With r2SCAN+rVV10, we obtain for the reaction Al-O + H2S → Al-SH + H-O of one molecule with one Al-O bond in amorphous LaAlO3 (mean over 3 typical bonds) (remark: this method missed its lab check on reaction energies; a learned potential made the glass; the search is unsure in glasses with a metal; many such bonds gave no path; at some sites the attacked bond doesn't fully break; at some sites it includes a lasting rearrangement of the glass) a ΔE_rxn (vs. free molecule + empty glass, negative = favourable) of 1.96 eV.

Calculations on Zr on Al's site next to interstitial H in α-Al2O3 (space group R-3c) (charge -2, spin 1, about C3 symmetry, nucleus: Al with 6 O at 1.84 to 1.98 Å, 4.77 Å from the atom with the most spin, mean of 3 alike) with r2SCAN on HSE06 geometries (remark: the sign means little, as η is near 1) yield a ²⁷Al quadrupolar coupling constant of 2.21 MHz.

With HSE, we obtain for F-decorated O vacancy near the interface of amorphous ZrO2 on amorphous Al2O3 (5.2 Å into the amorphous Al2O3 from interface 1) (remark: one site in one model; the glass itself may hold the carrier; a nearby site is lower; a lower state of another sort isn't counted; involves a charge at which the stack's own anions bond to each other; this method missed its lab check) a Fermi level above the amorphous ZrO2 VBM at which charge states +3 and +1 have equal formation energy of 0.82 eV.

Calculations on a near-interface Si vacancy at pseudomorphic Ge on Si(001) (7.5 Å into the Si from interface 1, at a site bonded to 4 Si) with HSE (remark: one site in one model; one charge is only metastable; this method missed its lab check) yield a vertical charge transition level above the Ge VBM (charge 0 → -1) of 0.00 eV, a structural relaxation energy after vertical charging, q = 0 to q = -1 of 0.22 eV, a vertical charge transition level above the Ge VBM (charge -1 → 0) of -0.37 eV, a structural relaxation energy after vertical charging, q = -1 to q = 0 of 0.15 eV and a mass-weighted structural difference between the equilibrium geometries in charge states 0 and -1 of 3.6 amu^½ Å.